Computed values

## BaNb₇O₉ (P4/mmm)
PBEsol results
formation energy: -2.4 eV atom⁻¹